At the r²SCAN level, HfTi5Cr2N8 (I4/mmm) (remark: not the ground state) shows a formation energy per atom of -1.67 eV/atom.
At the GGA-PBE level, a NiPtW(100) slab (Imm2) (5.4 Å film) shows a DOS near EF (about ±0.2 eV) of 0.685 states/eV per atom.